Formula, Space group, Case, Functional, Remark, Result, experimental value
stannite Cu2ZnGeSe4, I-42m, at 4 GPa, DFT-r2SCAN, -, lattice parameter a 5.483 Å; c-axis lattice parameter 11.01 Å; crystal density 5.832 g/cm^3; average nearest-neighbor distance ⟨dNN⟩ 2.364 Å, "Cu2ZnGeSe4 (stannite, I-42m) at ambient pressure: a = 5.622, c = 11.06 Å (300 K); Cu2ZnGeSe4 (tetragonal stannite, I-42m) at ambient pressure: density 5.5 g/cm³ (observed)"
Pt3IrSi4, Pm, +3% [001]/[010] shear strain, CHGNet 0.3.0 (machine-learned potential), -, strain energy -4.374 meV per atom; shearing stress (τ) 0.254 GPa, -
ordered Sn0.5Ge0.5, Imm2, +2.4% uniaxial strain parallel to [010], revPBE, -, average volume per atom 31.9 Å³/atom, -
Mg4PCl5, P-62m, -, WC, -, average volume per atom 24.3 Å³/atom, -
WHfO5, Pm, -, PW91, -, theoretical band gap 0.38 eV, -
ordered InAs0.5Sb0.5, P-4m2, -, DFT-PBEsol, -, crystal density 5.655 g/cm^3; average nearest-neighbor distance ⟨dNN⟩ 2.700 Å; lattice parameter a 4.457 Å; c-axis lattice parameter 6.301 Å; average of the 4 shortest interatomic distances from the In site 2.731 Å, -
AlB7Sb8, P-6m2, -, PET-OMAD-S (machine-learned potential), doubtful: it includes the strain energy of another functional's geometry, E_form 0.93 eV atom⁻¹, -
PbCsBr2Cl, P4/mmm, +1.6% (100) biaxial strain, DFT-r2SCAN, -, directional harmonic mean hole mass ⟨1/mh*⟩⁻¹ 0.203 mₑ; strain energy 3.244 meV per atom; mean in-plane normal stress in the tension-positive convention 0.855 GPa, -
AlNiLi2O4, C2/m, -, DFT-PBEsol, -, magnetization M 0.12 μ_B/atom, -
ordered Sn0.25Ge0.75O2, Immm, "ε = +2.4% along [010], all other strain components zero", DFT-PBEsol, -, theoretical band gap 0.93 eV, -
NiFeMnO4, Imma, -, PBE+U, -, highest spin moment of any atom 4.180 μ_B, -
Al3AsSb2, P3m1, -, DFT-r2SCAN, -, theoretical Eg^dir 0.756 eV, -
Ga2Al2P3As, Pm, +1.6% uniaxial strain parallel to [100], DFT-PBE, -, average volume per atom 22.1 Å³/atom, -
NbTaLi2As2Cl2, P-6m2, -, r2SCAN+D3(BJ)+SOC, doubtful: it includes the strain energy of another functional's geometry, E_form -0.66 eV atom⁻¹, -
SiSn, Pmma, -2.4% biaxial strain in the (001) plane, SCAN, -, strain energy 10.43 meV per atom; mean in-plane normal stress in the tension-positive convention -2.869 GPa, -
NbSrO3, Imma, -, DFT-r2SCAN, doubtful: it includes the strain energy of another functional's geometry, E_form -3.02 eV atom⁻¹, -